Calculated properties

the gas-phase oxidative addition Ru(chd)(CO)2 + SiH2Cl2 → RuH(SiHCl2)(chd)(CO)2 (chd: 1,3-cyclohexadiene) was studied in r2SCAN-D4//ωB97X-D3(BJ) (remark: the same calculation in ωB97M-V missed its lab check on transition metals' reaction enthalpies; a species has a lower, rearranged form; the bond is only partly broken in the product), where its reaction enthalpy at 298 K equals -122.0 kJ/mol.
Within HSE06 + Boltzmann transport with a constant mean free path, orthorhombic NbVP (Pnma) (r2SCAN-optimized geometry with lattice parameters b < a < c) (remark: the same calculation in r2SCAN missed its lab check) is found to have an apparent carrier density from the size of the mean Hall coefficient at 295 K of 3.87 ×10²² cm⁻³ and a Hall mobility at 295 K per nm of mean free path of 1.37 cm²/(V s).
the gas-phase reaction InH2(SMe) → InH + MeSH was studied in CCSD(T)//PBE0-D3(BJ) (remark: not checked against measurements), where its reaction enthalpy at 298 K equals 77.8 kJ/mol.
A single vacancy in alpha-Ge (at the measured lattice, charge -1, spin 1/2, about Cs symmetry, nucleus: Ge with 3 Ge at 2.48 to 2.57 Å, 3.49 Å from the atom with the most spin, mean of 2 alike) was studied in r2SCAN on HSE06 geometries (remark: probably depends on the cell's size; sensitive to the k-mesh; the isotropic part lacks core polarization), where its isotropic ⁷³Ge hyperfine coupling a equals -19.5 MHz and its axial ⁷³Ge hyperfine coupling b (A∥ = a + 2b) equals -1.22 MHz.
Within RPBE-D3//r2SCAN+rVV10, pyrrolidine adsorbed on α-cristobalite SiO2(101) with 4.9 single silanols per nm² (molecularly adsorbed at 0.61 per nm²) (remark: the same calculation in r2SCAN+rVV10 missed its lab check) is found to have an adsorption energy (negative if bound) of -0.97 eV.
Within HSE, an O vacancy (charge +1; the missing O was bonded to 3 Ga; nearest metals Ga at 1.7 Å, Ga at 1.9 Å, Ga at 2.2 Å, Ga at 3.4 Å and Ga at 3.5 Å) in amorphous oxide with a metal composition of In:Ga:Zn = 1:3:2 (remark: not checked against measurements; a learned potential made the glass) is found to have an energy relative to the mean of the two neighbouring charge states (positive if this form is never stable) of 1.07 eV.
A surface Ir atom (bonded to 9 Ir, and to N and Si of the adsorbate; level with the adsorbate-free surface's top heavy atom) beside reacted trisilylamine (split into H3NSi3 (on Ir) and 6 × H (on Ir)) on bare Ir(111) (coverage 0.98 per nm²) was studied in PBEsol ΔSCF on r2SCAN+rVV10 geometries (remark: its lab check passed, but had no case like this; other products may be lower), where its core-level Ir 4f7/2 binding energy (from the Fermi level, calibrated to one measured line) equals 60.78 eV and its core-level Ir 4f7/2 binding-energy shift (relative to the substrate's own line) equals -0.03 eV.
an extra Ni atom on the surface of free-standing pentagonal monolayer PdSe2 was studied in rev-vdW-DF2 (remark: its spin or shape changed in this method; such values missed their lab check), where its transition level above valence band (0/-1) equals 0.98 eV, its transition level below conduction band (0/-1) equals 0.41 eV and its transition level relative to the vacuum level (0/-1) equals -4.62 eV.